formula	system	theory	remark	result
RuH(PF3)2(a) → RuH(PF3)(a) + PF3(a), RuAl(110), Al/Ru termination	-	harmonic transition-state theory on rev-vdW-DF2	this method missed its lab check on barriers	lg(k_fwd/s⁻¹) at 200 °C 9.2; lg(k_fwd/s⁻¹) at 300 °C 9.7; lg(k_fwd/s⁻¹) at 400 °C 10.2
CH3I* → CH3* + I* on the Mo/Si-terminated (110) surface of tetragonal MoSi2	-	harmonic transition-state theory on r2SCAN+rVV10//rev-vdW-DF2	the same calculation in rev-vdW-DF2 missed its lab check on barriers	lg(k_fwd/s⁻¹) at 200 °C 5.2; lg(k_fwd/s⁻¹) at 300 °C 6.5; lg(k_fwd/s⁻¹) at 400 °C 7.4; log10 of the backward rate constant in site⁻¹ s⁻¹ at 300 °C and unit coverages -1.8; log10 of the reaction probability per incident gas molecule at 300 °C -0.2
reaction SiCl* → Cl* + Si* on Si-terminated NbSi2(10-12) precovered with 3.9 N per nm²	1.53 nm² cell	harmonic transition-state theory on RPBE//rev-vdW-DF2	the surface itself rearranges; the layer has a lower arrangement that the search missed; the search may have missed a lower arrangement of the layer	lg(k_fwd/s⁻¹) at 200 °C 4.8; lg(k_fwd/s⁻¹) at 300 °C 6.1; lg(k_fwd/s⁻¹) at 400 °C 7.1
the reaction Al(acac)(CH3)* → Al(acac)* + CH3* on Al/Cu-terminated η2-CuAl(001) (axes b < c < a)	acac: acetylacetonate	harmonic transition-state theory on optB88-vdW//rev-vdW-DF2	the same calculation in rev-vdW-DF2 missed its lab check on barriers; the barrier may be too low, as DFT didn't follow the whole path; a much lower path may exist	lg(k_fwd/s⁻¹) at 200 °C -5.8; lg(k_fwd/s⁻¹) at 300 °C -2.4; lg(k_fwd/s⁻¹) at 400 °C 0.0; log10 of the backward rate constant in site⁻¹ s⁻¹ at 300 °C and unit coverages 2.6
Si3H8* → SiH3SiH2* + SiH3* over NiSi(111) terminated by Ni and Si, PF3 precoverage 2.6 nm⁻²	1.16 nm² cell	harmonic transition-state theory on rev-vdW-DF2	this method missed its lab check on clean surfaces' barriers; an adsorbed state may be short-lived; the layer rearranges into a higher form than its reference, and a lower one may exist; a lower path, on which other bonds change too, may exist	lg(k_fwd/s⁻¹) at 200 °C 1.2; lg(k_fwd/s⁻¹) at 300 °C 3.0; lg(k_fwd/s⁻¹) at 400 °C 4.2
Ni(tmeda)Cl2* + AlI3* -> Ni(tmeda)Cl* + AlClI3* on the Al-terminated (100) surface of NiAl	tmeda: tetramethylethylenediamine	harmonic transition-state theory on r2SCAN+rVV10//rev-vdW-DF2	the same calculation in rev-vdW-DF2 missed its lab check on barriers; the barrier may be far too high, as the path may not begin at the reactant's lowest pose; only an estimate, as no saddle converged; further bonds break past the saddle	common logarithm of the rate constant of the forward reaction in s⁻¹ per site, at 200 °C and unit coverages 8.3; common logarithm of the rate constant of the forward reaction in s⁻¹ per site, at 300 °C and unit coverages 9.2; common logarithm of the rate constant of the forward reaction in s⁻¹ per site, at 400 °C and unit coverages 9.8
reaction Hf(NH2)CpCl2* → HfCp(NH)Cl2* + H* on Hf/N-terminated HfN(100)	-	harmonic transition-state theory on r2SCAN+rVV10//rev-vdW-DF2	the same calculation in rev-vdW-DF2 missed its lab check on barriers; the barrier may be too low, as DFT didn't follow the whole path	lg(k_fwd/s⁻¹) at 200 °C 0.9; lg(k_fwd/s⁻¹) at 300 °C 3.1; lg(k_fwd/s⁻¹) at 400 °C 4.7; log10 of the backward rate constant in site⁻¹ s⁻¹ at 300 °C and unit coverages -1.2
dissociation of adsorbed Si2H6 into adsorbed SiH3SiH2 and H on the Si/Ti-terminated Ti5Si3(0001) surface	-	harmonic transition-state theory on RPBE//rev-vdW-DF2	the program warned about an electronic state; the barrier may be too low, as DFT didn't follow the whole path; it probably has a faster way to split	lg(k_fwd/s⁻¹) at 200 °C 9.9; lg(k_fwd/s⁻¹) at 300 °C 10.5; lg(k_fwd/s⁻¹) at 400 °C 10.9; log10 of the backward rate constant in site⁻¹ s⁻¹ at 300 °C and unit coverages 1.7; log10 of the reaction probability per incident gas molecule at 300 °C 0.0